Calculated properties

[HSE06] AgZnInS3 (Cm, #8): calculated bandgap energy = 1.57 eV